Calculated properties

Crystal  Space group  Case  Method  Remark  Result
O₄SiZr  I4₁/amd  tantalum-on-zirconium substitution (Ta_Zr)  HSE06  this method missed its lab check  most positive thermodynamically stable charge state 1 e
BN  F-43m  Sr on B's site  r2SCAN with HSE06 band edges  a further charge may be stable; this method missed its lab check  most positive thermodynamically stable charge state 1 e; minimum stable charge state -1 e
zinc-blende GaSb  F-43m  vanadium-on-gallium substitution  HSE06  this method missed its lab check  most positive thermodynamically stable charge state 0.00 e; minimum stable charge state -1 e
Al2SbAs  P-4m2  vanadium (V, which isn't a vacancy) on Al's site, an ordered alloy  DD-RSH-CAM  this method missed its lab check  most positive thermodynamically stable charge state 0.00 e; minimum stable charge state -1 e
Zn2SnO4  P4122  Sc on Zn's site, on the 4a site with 6 O neighbours at a mean 2.13 Å  HSE06  a further charge may be stable; this method missed its lab check  most positive thermodynamically stable charge state 1 e; minimum stable charge state 0.00 e
rhombohedral BaTiO3  R3m  Zr on Ba's site  DD-RSH-CAM  a further charge may be stable  most positive thermodynamically stable charge state 2 e; minimum stable charge state 0.00 e
A-La₂O₃  -  beryllium-on-lanthanum substitution (Be_La)  DD-RSH-CAM  this method missed its lab check  most positive thermodynamically stable charge state 3 e; minimum stable charge state -1 e
zinc-blende InSb  F-43m  interstitial Co  HSE06  a lower state may be missing; a further charge may be stable; this method missed its lab check  most positive thermodynamically stable charge state 1 e; minimum stable charge state 0.00 e
B20 RuSi  -  potassium interstitial (Kᵢ)  DD-RSH-CAM  the carriers may be the host's own; a lower state may be missing; the guest may have taken a host atom's site; a further charge may be stable; this method missed its lab check  most positive thermodynamically stable charge state 1 e; minimum stable charge state 0.00 e
ordered PbZr₀.₅Ti₀.₅O₃  R3m  chromium interstitial (Crᵢ)  HSE06  a lower state may be missing; a further charge may be stable; a charge may not be stable; this method missed its lab check  most positive thermodynamically stable charge state 5 e
BiSbTe₃  P2/m  indium-on-antimony substitution (In_Sb), ordered phase of the alloy  HSE06  a further charge may be stable; a charge may not be stable; this method missed its lab check  most positive thermodynamically stable charge state 0.00 e
CaF₂  Fm-3m  erbium-on-calcium substitution (Er_Ca)  DD-RSH-CAM  a lower state may be missing; a further charge may be stable; this method missed its lab check  most positive thermodynamically stable charge state 1 e; minimum stable charge state -1 e
ordered Mg₀.₅Zn₀.₅Se  P-4m2  carbon-on-magnesium substitution (C_Mg), ordered phase of the alloy  DD-RSH-CAM  a further charge may be stable  most positive thermodynamically stable charge state 2 e; minimum stable charge state -2 e
ordered GeSe₀.₇₅S₀.₂₅  P-1  scandium-on-germanium substitution (Sc_Ge), ordered alloy, Wyckoff position 2i with 1 S and 2 Se neighbors at an average distance of 2.53 Å  DD-RSH-CAM  a further charge may be stable; this method missed its lab check  most positive thermodynamically stable charge state 1 e; minimum stable charge state 0.00 e
ordered In₀.₅Al₀.₅P  P-4m2  platinum interstitial (Ptᵢ)  HSE06  a lower state may be missing; this method missed its lab check  most positive thermodynamically stable charge state 1 e; minimum stable charge state 0.00 e
Dy2O3  Ia-3  Ce on Dy's site, on the 8a site with 6 O neighbours at a mean 2.28 Å  r2SCAN with HSE06 band edges  not checked against measurements  most positive thermodynamically stable charge state 1 e
free-standing 1T-PtS₂ monolayer with Sb at the S site  -  -  dielectric-dependent range-separated hybrid r2SCAN  -  maximum stable defect charge q_max 1 e; lowest stable charge state -1 e
ZnTe  F-43m  Sr on Zn's site  HSE06  a charge may not be stable; a further charge may be stable  most positive thermodynamically stable charge state 2 e; minimum stable charge state 0.00 e
zinc-blende BP  -  selenium-on-phosphorus substitution (Se_P)  r2SCAN with HSE06 band edges  a further charge may be stable; this method missed its lab check  most positive thermodynamically stable charge state 1 e; minimum stable charge state 0.00 e
ordered Ga₀.₂₅Al₀.₇₅P  P-43m  lithium-on-gallium substitution (Li_Ga), ordered phase of the alloy  HSE06  a charge may not be stable  most positive thermodynamically stable charge state 4 e
ordered In₀.₂₅Al₀.₇₅As  P-43m  lanthanum-on-aluminum substitution (La_Al), ordered phase of the alloy  DD-RSH-CAM  a charge may not be stable  most positive thermodynamically stable charge state 1 e; minimum stable charge state 0.00 e
ordered GeSe₀.₂₅S₀.₇₅  P-1  bromine-on-sulfur substitution (Br_S), ordered-alloy cell, site 2i, Ge coordination number 3, mean interatomic distance to these Ge atoms 2.44 Å  HSE06  this method missed its lab check  most positive thermodynamically stable charge state 1 e; minimum stable charge state -1 e
ferroelectric LiO₃Ta  R3c  silver-on-lithium substitution (Ag_Li)  DD-RSH-CAM  a further charge may be stable  most positive thermodynamically stable charge state 4 e; minimum stable charge state 0.00 e
zinc-blende AlP  F-43m  iridium-on-aluminum substitution (Ir_Al)  r2SCAN with HSE06 band edges  -  most positive thermodynamically stable charge state 2 e; minimum stable charge state -1 e